one In atom on free-standing pristine graphene, at 2% biaxial tension, where it lands | r2SCAN+rVV10 (remark: the spin state depends on the k-mesh) | Hirshfeld spin population of In, N↑ − N↓: 0.00 μ_B | N↑ − N↓: 0.0 μ_B